At the PET-OMat-S (machine-learned potential) level, ZrNbSn2Sb2 (P4mm) (at the lattice parameters of ZrNbGe2Sb2) shows a lowest q = 0 optical phonon frequency ν_opt (minus sign if imaginary) of 92.20 cm-1. According to PBEsol, Zr2S (P63/mmc) (uniaxial strain ε = -0.75% along [0001]) (remark: without LO-TO splitting) has a highest phonon wavenumber at q = 0 (without LO–TO splitting) of 334 cm-1.